Calculated properties

GaAs(110) surface without adsorbates, reaction Zn(CH3)2(g) → ZnCH3* + CH3* (dissociative adsorption; ZnCH3 goes to the As atom and CH3 to the Ga atom) at two bonded surface atoms (bare Ga and bare As), slab model with a 1.35 nm² lateral cell by r²SCAN+rVV10 → Zn-As bond length of the newly formed bond in the product 2.34 angstrom, C-Ga bond length of the newly formed bond in the product 1.97 angstrom